Computed values

We ran HSE06 on r2SCAN geometries on an O atom (bonded to 2 In and 1 Ga; 3.92 Å from the defect) at interstitial H (charge -1; as H on metal; nearest metals In at 1.8 Å, Zn at 2.7 Å, Zn at 2.7 Å, Ga at 2.9 Å and Ga at 3.3 Å) in low-density amorphous InGaZnO4 (5.24 g/cm³) (remark: such values missed their lab check; a learned potential made the glass; usually not the lowest form at this charge) and found that its quadrupole coupling C_Q of ¹⁷O is 5.45 MHz.
We ran HSE06 on r2SCAN geometries on an O atom (bonded to 4 Zn; 3.29 Å from the defect) at an O vacancy holding two H (charge +2; as one H on metal and a hydroxyl; the missing O was bonded to 1 In and 3 Zn; nearest metals Zn at 1.9 Å, Zn at 1.9 Å, In at 2.4 Å, Zn at 2.5 Å and Zn at 3.0 Å) in a-In-Zn-O (cation ratio In:Zn = 1:3) (remark: such values missed their lab check; a learned potential made the glass) and found that its quadrupole coupling C_Q of ¹⁷O is 0.91 MHz.
When an O atom (bonded to 1 In, 2 Ga and 1 Zn; 3.00 Å from the defect) at an O vacancy (charge +2; the missing O was bonded to 1 In, 1 Ga and 1 Zn; nearest metals Zn at 2.0 Å, Ga at 2.5 Å, In at 2.5 Å, Zn at 3.2 Å and Ga at 3.6 Å) in amorphous indium gallium zinc oxide with an atomic ratio of In:Ga:Zn = 4:2:3 is calculated with r2SCAN (remark: such values missed their lab check; a learned potential made the glass), the quadrupole coupling C_Q of ¹⁷O is -3.14 MHz and the field-gradient asymmetry η is 0.07.
We ran r2SCAN on an O atom (bonded to 3 In; 2.51 Å from the defect) at an O vacancy (charge +2; the missing O was bonded to 4 In; nearest metals In at 2.2 Å, In at 2.5 Å, In at 2.6 Å, In at 2.6 Å and In at 3.7 Å) in amorphous indium gallium zinc oxide with an atomic ratio of In:Ga:Zn = 10:1:1 (remark: such values missed their lab check; a learned potential made the glass) and found that its quadrupole coupling C_Q of ¹⁷O is 6.14 MHz and its field-gradient asymmetry η is 0.20.
When an O atom (bonded to 1 In, 1 Ga and 1 Zn at 1.79 to 2.05 Å) in amorphous indium gallium zinc oxide with an atomic ratio of In:Ga:Zn = 2:2:1 (undefected host, quenched structure no. 2) is calculated with HSE06 on r2SCAN geometries (remark: such values missed their lab check; a learned potential made the glass), the quadrupole coupling C_Q of ¹⁷O is 5.63 MHz.